{"formula": "(110) face of bare copper", "case": "ordered monolayer of the carboxylic acid C19H38O2 (R-COOH → RCOO* + ½ H2, R = octadecyl), 5.58 molecules/nm², 1 per cell", "xc": "rev-vdW-DF2", "remark": "not checked against measurements", "work function of the surface without the monolayer [eV]": 4.72}